Compound; Symmetry; System; Theory; Calculated energy gap [eV]; measured
orthorhombic BaSi2; Pnma; +1.5% uniaxial strain along [001]; r2SCAN+D4; 1.03; "unstrained BaSi2 (orthorhombic, BaSi2 type, Pnma): band gap = 1.3 eV (300 K, indirect; one of two listed values)"